DFT (PBEsol) run on MgHgTh2N4 (Pmm2) finished: bulk elastic modulus = 102 GPa
DFT (PBEsol) run on Sc2SnGeO7 (#8) finished: bulk elastic modulus = 117 GPa
DFT-LDA run on TiSeHI (#160) finished: bulk elastic modulus = 49 GPa
DFT (PBEsol) run on ordered Cd0.25Zn0.5Hg0.25S0.25Te0.75 (#38) finished: bulk elastic modulus = 49 GPa
DFT (PBEsol) run on BaAgAuGa2 (Imm2) finished: bulk elastic modulus = 66 GPa
DFT (PBEsol) run on Mg3Y2Lu (#123) finished: bulk elastic modulus = 44 GPa
r2SCAN meta-GGA run on VW (#227) finished: bulk elastic modulus = 258 GPa
DFT (PBEsol) run on ScMoSnN (#164) finished: bulk elastic modulus = 150 GPa
MACE-MPA-0 (machine-learned potential) run on RbKAuSb (#40) finished: bulk elastic modulus = 18 GPa
HSE06 hybrid DFT run on TiRuO3 (#148) finished: bulk elastic modulus = 237 GPa
DFT (PBEsol) run on Co2NiPt2Cu (I4/mmm) finished: bulk elastic modulus = 234 GPa
DFT (PBEsol) run on Sc2TiS4 (#65) finished: bulk elastic modulus = 84 GPa